First-principles data

According to r2SCAN meta-GGA, an O atom (bonded to 2 Ga and 1 Zn at 1.82 to 1.94 Å) (the higher in coupling of 2 such) in amorphous InGaZnO4 of low density (4.75 g/cm³) (defect-free, quenched sample 6) (remark: such values missed their lab check; a learned potential made the glass) has a ¹⁷O C_Q of 6.01 MHz and an EFG tensor asymmetry of 0.32. According to LAK on r²SCAN geometries, an O atom (bonded to 4 In; to 3 In without the defect; 2.70 Å from the defect) at an O vacancy holding one H (charge +1; as H on metal; the missing O was bonded to 3 In; nearest metals In at 2.0 Å, In at 2.1 Å, In at 2.2 Å, In at 3.7 Å and In at 3.7 Å) in amorphous In-Ga-O with In:Ga = 3:1 (remark: such values missed their lab check; a learned potential made the glass) has a ¹⁷O C_Q of 1.60 MHz. At the LAK on r²SCAN geometries level, an O atom (bonded to 1 In, 1 Ga and 1 Zn; 2.45 Å from the defect) at interstitial H (charge +1; as a hydroxyl; nearest metals Zn at 2.6 Å, In at 2.6 Å, In at 2.6 Å, Zn at 3.0 Å and Ga at 3.0 Å) in a-InGaZnO (In:Ga:Zn = 2:1:1) (remark: such values missed their lab check; a learned potential made the glass) shows a ¹⁷O C_Q of 4.95 MHz. At the r2SCAN meta-GGA level, an O atom (bonded to 1 In, 1 Ga and 1 Zn; 2.63 Å from the defect) at an O vacancy holding two H (charge +2; as one H on metal and a hydroxyl; the missing O was bonded to 1 In, 1 Ga and 2 Zn; nearest metals Ga at 1.7 Å, Zn at 2.1 Å, Zn at 2.3 Å, In at 2.8 Å and Ga at 3.5 Å) in a-InGaZnO (In:Ga:Zn = 1:3:2) (remark: such values missed their lab check; a learned potential made the glass) shows a ¹⁷O C_Q of 5.25 MHz and an EFG tensor asymmetry of 0.58. According to LAK on r²SCAN geometries, an O atom (bonded to 1 In, 1 Ga and 2 Zn; 3.70 Å from the defect) at an O vacancy (charge 0; the missing O was bonded to 2 In and 2 Zn; nearest metals Zn at 1.7 Å, Zn at 1.8 Å, In at 2.4 Å, In at 2.7 Å and Zn at 2.7 Å) in amorphous In-Ga-Zn oxide (In:Ga:Zn = 5:1:3) (remark: such values missed their lab check; a learned potential made the glass) has a ¹⁷O C_Q of -1.38 MHz. At the r2SCAN meta-GGA level, an O atom (bonded to 1 Ga and 3 Zn; 2.48 Å from the defect) at an O vacancy (charge +2; the missing O was bonded to 2 In and 1 Ga; nearest metals In at 2.2 Å, Ga at 2.5 Å, Zn at 3.2 Å, Zn at 3.3 Å and In at 3.3 Å) in a-InGaZnO (In:Ga:Zn = 5:1:6) (remark: such values missed their lab check; a learned potential made the glass; includes a lasting rearrangement of the glass) shows a ¹⁷O C_Q of 3.72 MHz and an EFG tensor asymmetry of 0.36. According to r2SCAN meta-GGA, an O atom (bonded to 3 Ga; to 4 Ga without the defect; 3.61 Å from the defect) at interstitial H (charge +1; as a hydroxyl; nearest metals Ga at 2.4 Å, Ga at 2.6 Å, Ga at 2.6 Å, Ga at 3.1 Å and Ga at 3.4 Å) in Ga2O3 in the amorphous phase (remark: such values missed their lab check; a learned potential made the glass; includes a lasting rearrangement of the glass) has a ¹⁷O C_Q of 5.72 MHz and an EFG tensor asymmetry of 0.44. According to LAK on r²SCAN geometries, an O atom (bonded to 2 In and 1 Ga; 3.18 Å from the defect) at interstitial H (charge -1; as H on metal; nearest metals Ga at 1.8 Å, In at 2.0 Å, In at 2.7 Å, In at 3.0 Å and Ga at 3.0 Å) in amorphous In-Ga-Zn oxide (In:Ga:Zn = 2:2:1) (remark: such values missed their lab check; a learned potential made the glass; usually not the lowest form at this charge) has a ¹⁷O C_Q of 4.60 MHz. According to LAK on r²SCAN geometries, an O atom (bonded to 1 In, 1 Ga and 2 Zn at 1.89 to 2.49 Å) in a-InGaZnO (In:Ga:Zn = 1:1:2) (quenched structure 2, no defects) (remark: such values missed their lab check; a learned potential made the glass) has a ¹⁷O C_Q of 3.90 MHz. According to LAK on r²SCAN geometries, an O atom (bonded to 2 In, 1 Ga and 1 Zn; 3.53 Å from the defect) at interstitial H (charge +1; as a hydroxyl; nearest metals Ga at 2.3 Å, Ga at 2.3 Å, Zn at 2.7 Å, In at 2.8 Å and Zn at 3.0 Å) in a-InGaZnO (In:Ga:Zn = 2:1:2) (remark: such values missed their lab check; a learned potential made the glass) has a ¹⁷O C_Q of -3.33 MHz.